DFT results

Nd2RuAl3 (R-3m) was studied in DFT (PBE) (remark: 4f levels left out), where its calculated E_gap equals 0.00 eV.

TaRhGe (Pnma) was studied in DFT (PBEsol), where its formation enthalpy equals -0.61 eV/atom.

VBr2 (P-3m1) was studied in r²SCAN+U+rVV10, where its ρ equals 4.56 g/cm³ and its decomposition energy (negative if stable) equals -220 meV/atom. In the lab, it shows a density of 4.58 g/cm³ (hexagonal).

Mg2SnS4 (I-4) was studied in r²SCAN+rVV10, where its ρ equals 2.90 g/cm³, its decomposition energy (negative if stable) equals 92 meV/atom and its cohesive energy Ec equals 3.86 eV/atom. When Mg2SnS4 (orthorhombic, Pnma) is measured, the density is 3.237 g/cm³ (single crystal, calculated from X-ray cell).

MnSb2O6 (P-31m) was studied in r²SCAN+U, where its ρ equals 5.96 g/cm³.

Within r²SCAN+rVV10, Rb2AgFeCl6 (I4/m) is found to have a V/N of 25.4 Å^3/atom.

Within r²SCAN+U, FeO (P21/m) is found to have a formation enthalpy of -1.40 eV/atom. In the lab, FeO (wüstite, Fm-3m) shows a formation enthalpy of -272 kJ/mol (298.15 K, actual composition about Fe0.95O).

hexagonal LiSrPO4 (P63) was studied in GW (G0W0 from r²SCAN), where its calculated E_gap equals 7.52 eV.

PbCl4 (I-43m) was studied in DFT (PBE), where its calculated E_gap equals 2.24 eV.

K2PbMnS4 (I222) was studied in r2SCAN meta-GGA, where its ρ equals 3.72 g/cm³, its decomposition energy (negative if stable) equals 116 meV/atom and its cohesive energy Ec equals 3.37 eV/atom.

Within HSE06 hybrid DFT, Bi4CdSe7 (P-3m1) is found to have a calculated E_gap of 0.73 eV.

Within DFT (PBEsol), Ba4CaIn2Sb (I4/mcm) is found to have a ρ of 5.09 g/cm³ and a DOS(EF) of 0.83 per eV per atom.